HSE06 on r2SCAN geometries gives a Zn atom (neighbours O at 1.93, 1.94, 2.03 and 2.19 Å; nearest metal Ga at 2.87 Å; 2.46 Å from the defect) at an O vacancy (charge +1; the missing O was bonded to 1 In and 3 Zn; nearest metals In at 1.8 Å, Zn at 2.2 Å, Zn at 2.4 Å, Zn at 2.5 Å and Ga at 3.5 Å) in melt-quenched amorphous InGaZnO4 (quench rate 270 K/ps) (remark: a learned potential made the glass; it may ionize in a larger cell; this form is never the stable one in HSE06) a s-projected atomic spin population (PAW sphere) of 0.006 electrons, a p spin population ρp inside the atom's PAW sphere of 0.007 electrons and a spin-up minus spin-down d occupation in the atom's PAW sphere of 0.009 electrons.

HSE06 on r2SCAN geometries predicts that a Zn atom (neighbours O at 1.89, 1.91 and 1.92 Å; H at 1.83 Å; nearest metal Zn at 2.69 Å; 1.83 Å from the defect) at interstitial H (charge 0; as H on metal; nearest metals Zn at 1.8 Å, Zn at 1.8 Å, Zn at 2.6 Å, Zn at 2.7 Å and Zn at 3.1 Å) in Ga-Zn-O in the amorphous phase (Ga:Zn at. ratio 1:5) (remark: a learned potential made the glass; the structure isn't a minimum in HSE06; this form is never the stable one in HSE06) has a s-projected atomic spin population (PAW sphere) of -0.009 electrons, a p spin population ρp inside the atom's PAW sphere of 0.011 electrons and a spin-up minus spin-down d occupation in the atom's PAW sphere of 0.040 electrons.

DFT (r2SCAN) gives an O atom (neighbours Ga at 1.87 Å (which has 4 O), Ga at 1.87 Å (4 O), Ga at 1.91 Å (3 O); 3.04 Å from the defect) at an O vacancy holding one H (charge 0; as H on metal; the missing O was bonded to 1 Ga and 3 Zn; nearest metals Ga at 2.0 Å, Zn at 2.0 Å, Zn at 2.3 Å, Zn at 2.6 Å and Ga at 3.5 Å) in Ga-Zn-O in the amorphous phase (Ga:Zn at. ratio 1:2) (remark: a learned potential made the glass; this form is never the stable one in HSE06) a s-projected atomic spin population (PAW sphere) of 0.010 electrons and a p spin population ρp inside the atom's PAW sphere of 0.043 electrons.